Computed values

* ScIn3AlGaN6 (Cm): HSE03 calculated E$_{gap}$ 1.87 eV
* Nb$_{3}$Zr (Cmmm): RPBE calculated E$_{gap}$ 0.00 eV; vs lab value: Zr0.25Nb0.75 (alloy): band gap = 0 eV (metallic, no gap)
* BAl$_{2}$InSb$_{2}$As$_{2}$ (Amm2): MS2 calculated E$_{gap}$ 0.00 eV
* ZrTi4N5 (I4/m), (001) surface, 6.4 Å film: DFT-r2SCAN calculated E$_{gap}$ 0.00 eV